Calculated properties

transition-state theory on rev-vdW-DF2//r2SCAN+rVV10 gives the reaction BH2* + H* → BH* + H2(g) (elimination from an adsorbed fragment; the group's H leaves with the other site's H, and its B atom bonds to that site) at two bonded surface atoms (Si-BH2 and Si-H) on otherwise hydrogen-terminated Si(110) surface (calculated in a cell of 1.25 square nanometers) (remark: not checked against measurements; an unconfirmed saddle) a decadic logarithm of the unimolecular rate constant in s⁻¹ for barrier crossing at 400 °C of 0.6, a decadic logarithm of the unimolecular rate constant in s⁻¹ for barrier crossing at 600 °C of 3.8, a decadic logarithm of the unimolecular rate constant in s⁻¹ for barrier crossing at 800 °C of 5.8 and a decadic logarithm of the unimolecular rate constant in s⁻¹ for barrier crossing at 1000 °C of 7.2.

transition-state theory on HSE06-D3(BJ)//r2SCAN+rVV10 gives the reaction O-SiH2(NEt2)* + H2O + H2O → O-SiH2(OH)* + HNEt2 + H2O (co-reactant's ligand exchange; following O-H* + SiH2(NEt2)2 → O-SiH2(NEt2)* + HNEt2; the grafted Si is bonded to one O of the surface) on hydroxylated (101) surface of α-cristobalite SiO₂, 4.9 OH nm⁻², all single silanols (cell cross-section 1.63 nm² parallel to the surface) (remark: r2SCAN+rVV10 missed its lab check on barriers; a higher saddle may lie on the way) a log10 k_ads→TS (k in s⁻¹) at 100 °C of -2.7, a log10 k_ads→TS (k in s⁻¹) at 200 °C of 0.2, a log10 k_ads→TS (k in s⁻¹) at 300 °C of 2.0 and a log10 k_ads→TS (k in s⁻¹) at 400 °C of 3.3.